Computed values

With r2SCAN meta-GGA, we obtain for an added Na atom in Ni3Si (Pm-3m) (having taken the site of one Ni, which it pushed off) a Bader charge on Na of 0.74 e, an atomic magnetic moment of sodium of 0 μ_B, a relaxation volume of 25.8 Å3, a d_min(Na-Ni) of 2.54 Å and a d_min(Na-Si) of 2.65 Å.
Calculations on vacancy-assisted Na migration in Ir1 O2 (P4₂/mnm, No. 136) (occupying the Ir lattice site, associated with a missing Ir atom) with r2SCAN meta-GGA (remark: a structure wasn't relaxed in its final electronic state) yield a net Bader charge of the Na atom in the transition state of 0.86 e, a m_Na at the TS of 0 μ_B, a saddle-point relaxation volume of 3.6 Å3 and a d_min(Na-O) at the TS of 2.01 Å.
Calculations on Naᵢ diffusion in N2 Ta1 Ti1 (I4₁/amd, No. 141) (alloy with ordered site occupancies) with r2SCAN meta-GGA yield a Bader charge on Na in the most stable configuration of 0.82 e, a Na magnetic moment in the lowest-energy configuration of 0 μ_B, a ground-state relaxation volume of 24.0 Å3 and a nearest sodium-nitrogen separation in the lowest-energy state of 2.22 Å.